* coherent periodic TiO$_2$/ZrO$_2$ multilayer in the anatase structure with (001)-oriented layers, alternating 2 and 2 cation layers, stress-free, space group P21/m: HSE06 on r2SCAN+rVV10 geometries (remark: not checked against measurements) calculated E$_g$ 4.2 eV
* a-InGaZnO (In:Ga:Zn = 3:2:1), Ga atom (bonded to 4 O; 2.88 Å from the defect) at an O vacancy holding two H (charge +2; as one H on metal and a hydroxyl; the missing O was bonded to 2 In and 1 Zn; nearest metals In at 1.9 Å, Zn at 2.3 Å, In at 2.6 Å, Ga at 2.9 Å and Ga at 3.3 Å): HSE06 on r2SCAN geometries (remark: such values missed their lab check; a learned potential made the glass) ⁷¹Ga QCC (C_Q) -14.8 MHz